Simulation summary

r2SCAN+rVV10//rev-vdW-DF2 gives cyclo[CH₂CH₂CH₂CH₂CH₂CH₂]* → cyclo[CH₂CH₂CH₂CH₂CH₂CH]* + H* over Si-terminated C49-TiSi₂(021) in the a < c < b axis setting (remark: not checked against measurements) a reaction energy (each species adsorbed separately) of -0.60 eV.

transition-state theory on HSE06-D3(BJ)//r2SCAN+rVV10 predicts that the etch step (*Ge)(*GeH)2GeH + NF2(g) → (*Ge)(*GeH)2Ge• + NHF2(g) (NF2• taking H) on Ge(110):H (1 H per top Ge) (simulation cell of 1.36 nm²) (remark: this method missed its lab check on barriers; semilocal DFT tends to lower or remove radicals' barriers) has a log10 of the rate of crossing the barrier in s⁻¹ (from the gas at 1 Torr, per free site, 25 °C) of -1.6, a log10 of the rate of crossing the barrier in s⁻¹ (from the gas at 1 Torr, per free site, 250 °C) of 0.2 and a log10 of the rate of crossing the barrier in s⁻¹ (from the gas at 1 Torr, per free site, 600 °C) of 1.4.

rev-vdW-DF2 gives an ordered monolayer of the carboxylic acid C11H5F17O2 (R-COOH → RCOO* + H*, R = 1H,1H,2H,2H-perfluorodecyl, H* on a surface anion) on bare rutile GeO2(110) (2.24 molecules per nm², 2 per cell) (remark: not checked against measurements; sensitive to the slab's thickness) a reaction energy per molecule (from the uncoated surface and the gas, negative if favourable) of -2.76 eV and a reaction energy per area (from the uncoated surface and the gas, negative if favourable) of -6.2 eV/nm².

transition-state theory on r2SCAN+rVV10 predicts that the reaction O-As(NMe2)2* + H2O → O-As(NMe2)(OH)* + HNMe2 (co-reactant's ligand exchange; following O-H* + As(NMe2)3 → O-As(NMe2)2* + HNMe2; the grafted As is bonded to one O of the surface) on α-cristobalite SiO2(101) with 4.9 single silanols per nm² (1.63 nm² cell) (remark: this method missed its lab check on barriers) has a log10 of the rate constant of crossing the barrier in s⁻¹ (from the adsorbed state, 300 °C) of 3.6 and a log10 of the rate constant of crossing the barrier in s⁻¹ (from the adsorbed state, 400 °C) of 4.9.

binary-encounter-Bethe (BEB) theory on G0W0 levels//ωB97X-D3(BJ) gives gaseous Rh(CNMe) (name: (methyl isocyanide)rhodium) (remark: not checked against measurements) a total electron-impact ionization cross section at 8 eV of 0.487 Å², a total electron-impact ionization cross section at 10 eV of 1.90 Å², a total electron-impact ionization cross section at 12 eV of 3.23 Å², a total electron-impact ionization cross section at 15 eV of 5.26 Å², a total electron-impact ionization cross section at 20 eV of 8.36 Å² and a total electron-impact ionization cross section at 30 eV of 12.4 Å².

r2SCAN + one-dimensional multiphonon theory with HSE06 coupling predicts that a sulfur atom occupying a nitrogen lattice site next to a missing gallium atom (SN–VGa) in wurtzite GaN in P6₃mc (N↑ − N↓ equivalent to 2 μB at q = 0 and 1 μB at q = -1) (remark: from an extrapolated curve; such values missed their lab check badly, and real capture can be far faster) has a direct multiphonon capture cross-section at 300 K (electron capture at charge 0) of 4e-21 cm².

DFT (PBEsol) gives the band of the O-H stretch of OH bonded to Hf and two Zr (one mode per cell) at the reacting site before the step O-HfCl3* + H2O → O-HfCl2(OH)* + HCl (earlier: HfCl4 binds at O-H and loses Cl as HCl) on hydroxylated (1̄11) face of monoclinic-phase ZrO₂ with bridge-bonded OH at an areal density of 4.5 nm⁻² (in-plane cell area of 1.3 nm²) (remark: such values missed their lab check in r2SCAN+rVV10) a harmonic wavenumber of 3617 cm-1.

harmonic transition-state theory on RPBE//rev-vdW-DF2 gives PH₂* → PH* + H* on the Al-terminated Ni₂Al₃(101̄1) surface a log10 of the forward rate constant in s⁻¹ (200 °C) of 5.0, a log10 of the forward rate constant in s⁻¹ (300 °C) of 6.4, a log10 of the forward rate constant in s⁻¹ (400 °C) of 7.4 and a log10 of the backward rate constant in s⁻¹ (300 °C, per site at unit coverages) of 1.8.

rev-vdW-DF2 gives the band of the symmetric C-H stretch of CH3 bonded to C (2 modes per cell) at the reacting site before the step O-AlMe(OiPr)* + H2O → O-Al(OH)(OiPr)* + CH4 (earlier: AlMe2(OiPr) monomer binds at O-H and loses Me as CH4) on amorphous InGaZnO₄ surface with 6.9 OH groups per nm² (in-plane cell area of 1.2 nm²) (remark: one small patch, and a learned potential made the glass) a mean length of the stretching bonds of 1.103 Å.

r2SCAN with HSE06 band edges predicts that a molybdenum atom occupying a zirconium lattice site (MoZr) in zircon (ZrSiO₄) (under the most favourable growth conditions for the dopant, Δμ_Mo = -2.09 eV and Δμ_Zr = -7.24 eV relative to the elemental phases) (remark: not checked against measurements) has a formation energy with Fermi level at valence band top (charge +2) of -3.36 eV, a formation energy with Fermi level at valence band top (charge +1) of -1.39 eV, a formation energy with Fermi level at valence band top (charge 0) of 1.74 eV, a formation energy with Fermi level at valence band top (charge -1) of 6.13 eV, a formation energy with Fermi level at valence band top (charge -2) of 13.50 eV and a formation energy with Fermi level in mid gap of 1.74 eV.

HSE06 ΔSCF on r2SCAN+rVV10 geometries predicts that a C atom (in CH3; bonded to 3 H, and to Si of the surface) of reacted AlMe3 (split into C2H6AlBr (with Br from the slab, with no bond to the surface) and CH3 (on Si)) on Si(100)-(2×1):Br with Br–Si–Si–Br dimers (adsorption density 0.85 nm⁻²) (remark: its lab check passed, but had no case like this; other products may be lower) has a core-level C 1s binding energy (from the vacuum level of the adsorbate-free surface, calibrated to one measured line) of 289.08 eV.

r2SCAN+rVV10 predicts that a C atom (bonded to 3 H and Ga; C-Ga 1.98 Å) of intact adsorbed GaMe3 on AlN(10-10), with one NH2 on each top Al and one H on each top N (coverage 1.08 per nm²) has a bond length C-H of 1.09 Å and a height above the adsorbate-free surface's top heavy atom of 3.2 Å.

PBEsol on HSE06 geometries gives a platinum atom occupying a magnesium lattice site (PtMg) in rock-salt MgO (charge -1, spin 1/2, about D4h symmetry, nucleus: O with 5 Mg at 1.99 to 2.13 Å and 1 Pt at 2.25 Å, 2.25 Å from the atom with the most spin, mean of 4 alike) an isotropic ¹⁷O hyperfine coupling a of -61.2 MHz, an axial ¹⁷O hyperfine coupling b (A∥ = a + 2b) of -12.4 MHz, a quadrupole coupling eQVzz/h of ¹⁷O of -2.75 MHz and a net spin on the atom (in its Voronoi cell) of 0.078 electrons.

ωB97M-V/SMD//B3LYP-D4 gives intermediate IM1 of aqueous-phase Si–N cleavage by HF in the Si3N4 model cluster SiF₃-NHSi(NH₂)₃ (3 further explicit waters, etchant at 1 mol/L, associative path; at this point: adduct) a Si-N Wiberg bond order (bond to the leaving group) of 0.75, an intrinsic atomic orbital charge on the central Si of 2.00 e and an intrinsic atomic orbital charge on the leaving N of -1.20 e.

PBEsol on rescaled r2SCAN geometries gives a freestanding [110]-oriented nanowire, 1.67 nm in diameter, of cubic Rh in Fm3̄m (periodic cell containing 43 atoms) (remark: not checked against measurements) an excess energy over the bulk crystal (0 K) of 0.552 eV/atom and an excess energy per nominal surface area (0 K) of 2.73 J/m².

r2SCAN meta-GGA gives an In atom (bonded to 5 O at 2.08 to 2.26 Å) (the lower in coupling of 2 such) in amorphous indium-gallium oxide (1:1 In:Ga) (melt-quench model no. 8, without defects) (remark: such values missed their lab check, which had only other elements; a learned potential made the glass) a quadrupole coupling C_Q of ¹¹⁵In of 206 MHz and a field-gradient asymmetry η of 0.34.

harmonic transition-state theory on RPBE//rev-vdW-DF2 gives the reaction Al(dmap)(CH3)2* → Al(CH3)2* + dmap* on Al/Cu-terminated η2-CuAl(001) (axes b < c < a) (dmap: 1-dimethylamino-2-propoxide) (remark: the barrier may be too low, as DFT didn't follow the whole path) a log10 of the forward rate constant in s⁻¹ (200 °C) of 3.0, a log10 of the forward rate constant in s⁻¹ (300 °C) of 4.8, a log10 of the forward rate constant in s⁻¹ (400 °C) of 6.0, a log10 of the backward rate constant in s⁻¹ (300 °C, per site at unit coverages) of 4.7 and a log10 of the reaction probability per collision from the gas (300 °C) of -13.4.

rev-vdW-DF2 predicts that SiCl3OCH(CH2N(CH3)2)(CH3) adsorbed on Ni/Si-terminated NiSi(010) (axes b < a < c) (remark: the surface itself rearranges) has a shortest bond from adsorbate N to surface Si of 2.11 Å, a C-C bond length within the adsorbate of 1.52 Å, a longest C-N bond length within the adsorbate of 1.50 Å, a C-O bond length within the adsorbate of 1.45 Å, a O-Si bond length within the adsorbate of 1.62 Å and a longest Si-Cl bond length within the adsorbate of 2.05 Å.

r2SCAN-D4//ωB97X-D3(BJ) predicts that the reactant complex of the gas-phase ligand exchange WH3Cl3 + AlH3 → WH4Cl2 + AlH2Cl (singlet) (remark: not checked against measurements) has an enthalpy at 298 K relative to the separated reactants of -125.6 kJ/mol.

harmonic transition-state theory on rev-vdW-DF2 predicts that the reaction Ni(dmap)2* → Ni(dmap)* + dmap* on Al/Ni-terminated NiAl(110) precovered with 1.8 CH3CH(CH2)CH3 per nm² (1.64 nm² cell, dmap: 1-dimethylamino-2-propoxide) (remark: this method missed its lab check on clean surfaces' barriers; the path may rise further; only an estimate, as no saddle converged; may be too fast, as any rise to the separated fragments isn't counted; DFT didn't follow the whole path) has a log10 of the forward rate constant in s⁻¹ (200 °C) of 10.8, a log10 of the forward rate constant in s⁻¹ (300 °C) of 11.2 and a log10 of the forward rate constant in s⁻¹ (400 °C) of 11.6.

ωB97M-V/SMD//B3LYP-D4 predicts that the aqueous cleavage of the Si-N bond of SiF3-N(CH3)SiH3 (a cluster model of SiCN) by water (3 further explicit waters, in pure water, associative path) (remark: this method missed its lab check; no saddle was found, so a constrained structure stands in for it) has an electronic energy of the third transition state relative to the separated reactants (Si-N breaks) of -51.2 kJ/mol.

rev-vdW-DF2 gives CHCHC adsorbed on Ir(100) a net Bader charge on the adsorbate of -0.43 e, a work function change on adsorption (one adsorbate per 1.19 nm²) of -0.45 eV and a highest harmonic wavenumber of the adsorbate of 3051 cm-1.

LAK on r2SCAN geometries gives an O atom (neighbours In at 2.08 Å (which has 4 O), In at 2.10 Å (6 O), In at 2.15 Å (5 O); 2.6 Å from the defect) at an O vacancy holding two H (charge 0; as two H on metals; the missing O was bonded to 2 In and 2 Ga; nearest metals Ga at 2.2 Å, In at 2.3 Å, In at 2.4 Å, Ga at 2.5 Å and In at 3.4 Å) in amorphous In-Ga-Zn oxide (In:Ga:Zn = 2:3:1) (remark: such values missed their lab check; a learned potential made the glass) a quadrupole coupling C_Q of ¹⁷O of 4.50 MHz and a field-gradient asymmetry η of 0.24.

PBEsol at r2SCAN's lattice gives a nitrogen-on-boron antisite defect (NB) in cubic BN in F4̄3m (charge -1, Cs symmetry, atom: the defect's N, with 2 N as neighbours) a single-atom (Einstein) wavenumber (stiffest axis, with all other atoms held) of 814 cm-1.

PBEsol ΔSCF on r2SCAN+rVV10 geometries gives an F atom (bonded to Xe, and to Hf of the surface) of intact adsorbed XeF2 on fluorinated monoclinic HfO2(-111), with 18.3 F per nm² (coverage 0.76 per nm²) (remark: its lab check passed, but had no case like this; the surface is metastable, as it has a lower form; a bond of the surface opens) a core-level F 1s binding energy (from the vacuum level of the adsorbate-free surface, calibrated to one measured line) of 692.23 eV.

HSE06 ΔSCF on r2SCAN+rVV10 geometries gives a surface Ga atom (bonded to 3 As, and to F of the adsorbate; 0.2 Å below the adsorbate-free surface's top heavy atom) beside reacted XeF2 (split into Xe (with no bond to the surface), F (on Ga) and F (on As)) on bare, unpassivated (110) GaAs (adsorption density 0.74 nm⁻²) (remark: its lab check passed, but had no case like this; its calibration, in a metal, may not carry over; other products may be lower) a core-level Ga 2p3/2 binding energy (from the vacuum level of the adsorbate-free surface, calibrated to one measured line) of 1121.82 eV.

DD-RSH-CAM gives Pb on Cd's site in zinc-blende CdTe in F-43m (remark: a further charge may be stable) a lowest stable charge of 0.00 e.

r2SCAN meta-GGA gives cubic In₂O₃ (space group Ia-3) in which Mn replaces 3.12% of the In atoms (9.5×10²⁰ cm⁻³) (ordered array of neutral impurities, 6 nearest-neighbor O, pure host's r2SCAN lattice, local symmetry 2, spin-orbit coupling neglected) (remark: not checked against measurements; another form is close in energy, and other methods may prefer it) a calculated mean energy of the second-lowest majority-spin impurity band in the gap (above the valence band edge) of 1.08 eV, a calculated bottom of the second-lowest majority-spin impurity band in the gap (above the valence band edge) of 1.06 eV, a calculated top of the second-lowest majority-spin impurity band in the gap (above the valence band edge) of 1.09 eV, a filling of the second-lowest majority-spin impurity band in the gap of 100 %, a share on Mn of the second-lowest majority-spin impurity band in the gap of 52 % and a share on Mn's neighbors of the second-lowest majority-spin impurity band in the gap of 37 %.

r2SCAN ΔSCF on r2SCAN+rVV10 geometries predicts that an O atom (in O3Ru; bonded to Ru, and to 2 Al of the surface; one of 2 alike) of reacted RuO4 (split into O3Ru (on Al) and O (on Al)) on adsorbate-free Al(111) (adsorption density 0.91 nm⁻²) (remark: its lab check passed, but had no case like this; other products may be lower) has a core-level O 1s binding energy (from the Fermi level, calibrated to one measured line) of 530.74 eV.

HSE06 band edges on the r2SCAN+rVV10 line-up predicts that a shorted capacitor of wurtzite Zn0.67Mg0.33O (0001) between V-ended VN(111) electrodes (8 cation planes thick, ordered alloy with zigzag chains of the rarer cation, rock-salt VN strained to fit the film, single domain) (remark: this method missed its lab check; an electrode reconstructed; an interface reacted; carriers spilled into the film in r2SCAN+rVV10, so barriers and fields reflect a pinned band edge, not the interface) has an electron barrier (interface that the polarization points away from) of -0.86 eV, an electron barrier (interface that the polarization points toward) of 0.94 eV, a hole barrier (interface that the polarization points away from) of 4.28 eV and a hole barrier (interface that the polarization points toward) of 2.48 eV.

rev-vdW-DF2 gives the band of the Hf-O stretch of O bonded to Hf and three In (mixed with the symmetric In-O stretch of O bonded to Hf and three In; one mode per cell) at the reacting site after the step O-H* + HfCl4 → O-HfCl3* + HCl on In₂O₃(111) (bixbyite, hydroxylated, 3.4 bridging OH/nm²) (in-plane cell area of 1.8 nm²) (remark: the product may have lower forms) a mean length of the stretching bonds of 1.954 Å.

RPBE//rev-vdW-DF2 predicts that the dissociation of adsorbed CH₃CHCH₂ into adsorbed CH₂CHCH₂ and H on Al(CH₃)-precovered Al/Rh-terminated RhAl(110) (5.9 Al(CH₃)/nm²) (in-plane cell area 1.01 nm²) (remark: the layer rearranges into a higher form than its reference, and a lower one may exist; it binds differently on the clean surface) has an energy of the transition state less that on the clean surface, both relative to the gas of 3.21 eV.